DFT results

HSE06 at r2SCAN's lattice gives the B_Si-S_O complex in low quartz (SiO2) (charge -1, C1 symmetry, local vibrational mode: the highest of 2, in a phonon gap) (remark: its lab check passed, but had no case like this) a ν_harm of 941 cm^-1.

RPBE at r2SCAN's lattice gives the Au_Si-O_i complex in diamond cubic Si [Fd-3m] (charge +1, Cs symmetry, local vibrational mode: the 2nd highest of 2, mostly of atoms other than the defect's O) an ω_harm (64-site cell, 1 k-point) of 575 cm^-1.

GGA-PBEsol predicts that the band of the symmetric N-H stretch of hydrogen-bonded NH2 bonded to Si (one mode per cell) at the reacting site after the step N-H* + HfCp(NMe2)3 → N-Hf(C5H5)(NMe2)2* + HNMe2 on (0001)-oriented β-Si3N4 with 6.0 NH2 and 6.0 NH surface species per nm² (simulation cell of 1.5 nm²) (remark: such values missed their lab check in r2SCAN+rVV10; the product may have lower forms) has a ν̃_harm of 3310 cm^-1.

rev-vdW-DF2 predicts that the band of the bend of OH bonded to two Al and Mo (2 modes per cell) at the reacting site after the step O-H* + O-MoF5* → (O)2MoF4* + HF (earlier: MoF6 binds at O-H and loses F as HF) on hydroxylated α-Al2O3(0001) surface with 15.3 bridging OH groups per nm² (simulation cell of 1.4 nm²) (remark: such values missed their lab check in r2SCAN+rVV10; the product may have lower forms; less sure, as it couples to atoms that were held) has an intensity-weighted band centre (harmonic) of 674 cm^-1.

PBEsol at r2SCAN's lattice predicts that the N_O-H_i complex in ferroelectric orthorhombic HfO2 (charge -2, at a 4-fold site of O, C1 symmetry, local vibrational mode: the 3rd highest of 3) has a ν_harm of 1039 cm^-1.

ωB97X-D3(BJ) predicts that gaseous SbH2I⁺ (doublet, cation of: dihydridoiodoantimony) has a harmonic frequency 1 of 6 (lowest to highest) of 254 cm^-1, a harmonic frequency 2 of 6 (lowest to highest) of 491 cm^-1, a harmonic frequency 3 of 6 (lowest to highest) of 499 cm^-1, a harmonic frequency 4 of 6 (lowest to highest) of 772 cm^-1, a harmonic frequency 5 of 6 (lowest to highest) of 2064 cm^-1 and a harmonic frequency 6 of 6 (lowest to highest) of 2098 cm^-1.

PBEsol at r2SCAN's lattice gives the V_Zr-H_i complex in m-ZrO2 (charge -3, C1 symmetry, local vibrational mode: the 2nd highest of 2, a bend or wag of H across its bond to O) (remark: the structure may be metastable in r2SCAN) a ν_harm of 992 cm^-1.

r2SCAN meta-GGA gives the H_i-H_i complex in cuprite Cu2O (charge 0, C1 symmetry, local vibrational mode: the 3rd highest of 6 found about its light atoms) (remark: the structure may be metastable in r2SCAN; the defect has a further local mode, which wasn't calculated) a ν_harm of 1256 cm^-1 and a harmonic frequency with both H atoms of the defect replaced by D of 900 cm^-1.

rev-vdW-DF2 predicts that the band of the rock of CH3 bonded to N (the lower in wavenumber of 2 such; 3 modes per cell) at the reacting site after the step O-H* + Hf(NEtMe)4 → O-Hf(NEtMe)3* + HNEtMe on (2×1)-reconstructed Ge(100) surface with each dimer capped by one OH and one H and all OH on the same side of the row (simulation cell of 1.3 nm²) (remark: the product may have lower forms) has an intensity-weighted band centre (harmonic) of 1090 cm^-1.

HSE06 at r2SCAN's lattice gives the V_Si-H_i complex in 4H-SiC (4H polytype, charge -2, C1 but nearly Cs symmetry, local vibrational mode: the 2nd highest of 3, a bend or wag of H across its bond to C) a ν_harm of 1050 cm^-1.

GGA-PBEsol predicts that the band of the bend of NH bonded to three Al (the 3rd highest in wavenumber of 3 such; 2 modes per cell) at the reacting site after the step N-H* + HfCl4 → N-HfCl3* + HCl on (10-10) surface of AlN with one NH2 group bonded to each outermost aluminum and one hydrogen atom to each outermost nitrogen (simulation cell of 0.9 nm²) (remark: the product may have lower forms) has an intensity-weighted band centre (harmonic) of 912 cm^-1.

ωB97X-D3(BJ) predicts that gaseous Te(OH) (name: hydroxotellurium) has a harmonic frequency 1 of 3 (lowest to highest) of 658 cm^-1, a harmonic frequency 2 of 3 (lowest to highest) of 1010 cm^-1 and a harmonic frequency 3 of 3 (lowest to highest) of 3865 cm^-1.